Simulation summary

[revPBE] CdZn intermetallic [P-6m2, no. 187], (11-20) surface, film thickness 10.2 Å: density of states within about 0.2 eV of the Fermi level = 0.294 states/eV per atom
[DFT (PBE)] Hf2TaC3 [I4/mmm], (001) surface, 13.7 Å film: density of states within about 0.2 eV of the Fermi level = 0.183 states/eV per atom
[DFT (PBE)] C40 niobium disilicide(0001) surface [P6₂22, no. 180], film thickness 8.8 Å: density of states within about 0.2 eV of the Fermi level = 0.750 states/eV per atom
[optB88-vdW] Al₂Ru intermetallic [Fm-3m, no. 225]: density of states within about 0.2 eV of the Fermi level = 0.396 states/eV per atom, mean Fermi velocity = 7.885 10⁵ m/s
[DFT (PBE)] TiIrO₄ (titanium iridium oxide) [Cmmm, no. 65], (100) surface, film thickness 12.8 Å: density of states within about 0.2 eV of the Fermi level = 0.471 states/eV per atom
[DFT (PBE)] TaNi₂ intermetallic, (110)-cut slab, approximately 11 Å thick, with Ti on the outermost Ni sites: density of states within about 0.2 eV of the Fermi level = 1.245 states/eV per atom
[DFT (r2SCAN)] gamma-molybdenum monocarbide: density of states within about 0.2 eV of the Fermi level = 0.193 states/eV per atom, mean Fermi velocity = 5.959 10⁵ m/s
[DFT (PBEsol)] HfTaNbC₃ (hafnium tantalum niobium carbide) [I4mm, no. 107], (110) surface, film thickness 9.0 Å: density of states within about 0.2 eV of the Fermi level = 0.236 states/eV per atom
[DFT (PBE)] NaMnP [P4/nmm], (100) surface, 9.4 Å film: density of states within about 0.2 eV of the Fermi level = 0.540 states/eV per atom, spin polarisation near the Fermi level = -28.93 %, largest spin moment on one atom = 2.855 μB
[DFT (PBE)] TaWSi₄ (tantalum tungsten silicide) [Cmmm, no. 65], (010) surface, film thickness 15.9 Å: density of states within about 0.2 eV of the Fermi level = 0.334 states/eV per atom
[optB88-vdW] PtPb₄ intermetallic [Ccce, no. 68], (001) surface, film thickness 13.4 Å: density of states within about 0.2 eV of the Fermi level = 0.556 states/eV per atom
[DFT (PBE)] L12 CuNi₃(111) surface, film thickness 4.0 Å: density of states within about 0.2 eV of the Fermi level = 1.339 states/eV per atom, spin polarisation near the Fermi level = -67.49 %, largest spin moment on one atom = 0.587 μB
[DFT (PBEsol)] HfWN₂ (hafnium tungsten nitride) [P-6m2, no. 187], (11-20) surface, film thickness 7.4 Å: density of states within about 0.2 eV of the Fermi level = 0.571 states/eV per atom
[DFT (r2SCAN)] Pt1 S2 Te2 Zr1 [Pm, no. 6]: density of states within about 0.2 eV of the Fermi level = 0.132 states/eV per atom
[DFT (r2SCAN)] hafnium silicon telluride(100) surface [P4/nmm, no. 129], film thickness 3.7 Å: density of states within about 0.2 eV of the Fermi level = 0.794 states/eV per atom
[DFT (LDA)] HfTaSe4 [C2/m]: density of states within about 0.2 eV of the Fermi level = 0.357 states/eV per atom
[DFT (LDA)] La1 Sb1 Te1(100) surface [P4/nmm, no. 129], film thickness 11.1 Å (remark: doubtful): density of states within about 0.2 eV of the Fermi level = 0.512 states/eV per atom
[DFT (r2SCAN)] W₃Mo₂ intermetallic [C2/m, no. 12], (100) surface, film thickness 13.0 Å: density of states within about 0.2 eV of the Fermi level = 0.707 states/eV per atom
[vdW-DF-C09] Ge1 Pt2 Si1(100) surface [Pmma, no. 51], film thickness 7.3 Å: density of states within about 0.2 eV of the Fermi level = 0.268 states/eV per atom
[optB88-vdW] ZrNbN2 [P-6m2], (11-20) surface, 9.2 Å film: density of states within about 0.2 eV of the Fermi level = 0.564 states/eV per atom
[DFT (r2SCAN)] AgCu intermetallic [C2/m, no. 12], (001) surface, film thickness 4.3 Å: density of states within about 0.2 eV of the Fermi level = 0.315 states/eV per atom
[rev-vdW-DF2] α-silver difluoride, atomically thin sheet, 1 monolayer: density of states within about 0.2 eV of the Fermi level = 0.811 states/eV per atom
[PBE+D3(BJ)] NbMoWS₆ (niobium molybdenum tungsten sulfide) [P1, no. 1]: density of states within about 0.2 eV of the Fermi level = 0.360 states/eV per atom
[DFT (PBE)] TaW intermetallic [Cmmm, no. 65], (010) surface, film thickness 13.8 Å: density of states within about 0.2 eV of the Fermi level = 0.863 states/eV per atom
[PBEsol+D3(BJ)] LiCu3 [I4/mmm], (100) surface, 5.5 Å film (remark: doubtful): density of states within about 0.2 eV of the Fermi level = 0.330 states/eV per atom
[DFT (PBE)] NiCuAl2 [Cm], (010) surface, 7.3 Å film (remark: doubtful): density of states within about 0.2 eV of the Fermi level = 0.414 states/eV per atom
[DFT (LDA)] TiMo intermetallic [Cmmm, no. 65], (010) surface, film thickness 9.2 Å: density of states within about 0.2 eV of the Fermi level = 1.033 states/eV per atom
[DFT (PBE)] ZrSi2-type hafnium digermanide(001) surface, film thickness 7.4 Å: density of states within about 0.2 eV of the Fermi level = 0.345 states/eV per atom
[DFT (PBE)] Mn₂CoO₃ (manganese cobalt oxide) [Immm, no. 71], (001) surface, film thickness 8.9 Å: density of states within about 0.2 eV of the Fermi level = 0.756 states/eV per atom, spin polarisation near the Fermi level = -10.06 %, largest spin moment on one atom = 4.465 μB
[DFT (LDA)] YSc₂N₃ (yttrium scandium nitride) [P-3m1, no. 164], (10-10) surface, film thickness 11.2 Å: density of states within about 0.2 eV of the Fermi level = 0.295 states/eV per atom
[DFT (r2SCAN)] rock-salt TiC [Fm-3m], (001) surface, 10.7 Å film: density of states within about 0.2 eV of the Fermi level = 0.132 states/eV per atom
[DFT (PBE)] face-centered cubic ruthenium metal(110) surface, film thickness 5.3 Å: density of states within about 0.2 eV of the Fermi level = 1.367 states/eV per atom